(130) ordered Mg0.2Cd0.2Zn0.6O surface (space group Pna2_1, #33) by r²SCAN → surface energy σ 1.12 J m-2
(21-31) MgNi3Cu2 surface (space group R3m, #160) by r²SCAN → surface energy σ 1.81 J m-2
(101) β-PbO2 surface by r²SCAN+rVV10 → surface energy σ 1.20 J m-2
Al4O2(BO4)(BO3) (space group Cmc21), (010) surface by r²SCAN → surface energy σ 0.53 J m-2
(1-10) H2BPO5 surface (space group P1, #1) by r²SCAN+rVV10 → surface energy σ 0.78 J m-2
AgWO3 (space group Pm-3m), (211) surface by r²SCAN → surface energy σ 0.77 J m-2
(0001) ScTi2Mo2Tc2 surface (space group R-3m, #166) by r²SCAN → surface energy σ 2.47 J m-2
(011) In2TiO5 surface (space group Cmcm, #63) by r²SCAN → surface energy σ 0.91 J m-2
Mn15Co21Zn2 (space group P-1), (100) surface by r²SCAN → surface energy σ 2.32 J m-2
Zr2Al5Ge (space group Cmmm), (001) surface by PBEsol → surface energy σ 1.70 J m-2
(10-10) Pt2Sb3 surface (space group R-3, #148) by r²SCAN → surface energy σ 0.72 J m-2
(011) MoRe2B surface (space group Cmcm, #63) by r²SCAN → surface energy σ 3.45 J m-2
Cr5B6 (space group Cmmm), (131) surface by r²SCAN → surface energy σ 2.52 J m-2
(102) Ba2Si3O8 surface (space group P2_1, #4) by r²SCAN → surface energy σ 0.79 J m-2
(112) NiCrO4 surface (space group Cmcm, #63) by r²SCAN → surface energy σ 0.64 J m-2
(100) thiogallate-type CdAl2Se4 surface by r²SCAN+rVV10 → surface energy σ 0.68 J m-2
Mn2FeRh4Sb (space group I41/amd), (103) surface by r²SCAN → surface energy σ 1.72 J m-2
(010) Sc3TaN4 surface (space group Cmmm, #65) by r²SCAN+rVV10 → surface energy σ 1.81 J m-2
(023) Zr3FeN surface (space group Cmcm, #63) by r²SCAN → surface energy σ 1.97 J m-2
(001) IrOsSbTeSeS surface (space group Pc, #7) by r²SCAN+rVV10 (remark: may be polar) → surface energy σ 1.40 J m-2
(010) NaCuMgSnS4 surface (space group Pc, #7) by r²SCAN → surface energy σ 0.16 J m-2
(001) SrSb3S3Br5 surface (space group P1, #1) by r²SCAN+rVV10 (remark: may be polar) → surface energy σ 0.29 J m-2
(011) Cs2AgVTe4 surface (space group Fddd, #70) by r²SCAN+rVV10 → surface energy σ 0.21 J m-2
(10-13) Ti3Ge2N2 surface (space group P-3m1, #164) by r²SCAN → surface energy σ 1.14 J m-2